Simulation summary

Q: What does PBEsol give for Sn randomly substituted for Al in intermetallic CuAl2 (I4/mcm, #140) (concentration 18% on the aluminum sublattice, 11.9 per 100 sites overall)?
A: The minimum Sn–Sn nearest-neighbor distance is 2.83 Å, the minimum Sn–Cu nearest-neighbor distance is 2.59 Å, the minimum Sn–Al nearest-neighbor distance is 2.72 Å, the minimum Cu–Cu nearest-neighbor distance is 2.41 Å, the minimum Cu–Al nearest-neighbor distance is 2.46 Å and the minimum Al–Al nearest-neighbor distance is 2.65 Å.